Simulation summary

MnPd5Al (P4/mmm) | r2SCAN | highest spin moment in any atom-centred sphere: 4.18 Bohr magnetons
Mg1 N1 Ti1 Zr2 (P4/mmm) | r2SCAN | highest spin moment in any atom-centred sphere: 0.31 Bohr magnetons
La1 Mn2 O12 Sr3 Ti2 (R-3m) | r²SCAN+U | highest spin moment in any atom-centred sphere: 2.96 Bohr magnetons
Mn4 N12 P6 S1 (I-43m) | r2SCAN | highest spin moment in any atom-centred sphere: 4.02 Bohr magnetons | mean spin-splitting energy over the uppermost 1 eV of the occupied bands: 0.071 eV | avg. spin splitting (CBM to CBM + 1 eV): 0.025 eV | energy of the lowest competing magnetic order relative to the lowest altermagnetic order: 1.7 meV per magnetic atom